Task: estimate the LAK + Landauer transport result for Ni at the Σ13 (320)[001] symmetric tilt grain boundary in fcc Cu (substituting for Cu, 1.45 solute atoms per nm²) (remark: the same calculation in r2SCAN missed its lab check on pure metals' clean boundaries; the solute hardly binds there; the solute's site lies off the boundary plane; may not be converged).
Answer: impurity-induced excess boundary resistance (resistance × area) 0.023 fΩ m², RA 0.144 fΩ m², average reflection probability R 14.3 % and ballistic Landauer conductance per unit area 0.9959 ×10¹⁵ S/m²